the (1-11) triclinic La2MgMoO6 surface (#2) (top layer 2 O, then O, from the bulk band edges) was studied in HSE06, where its IP equals 4.68 eV.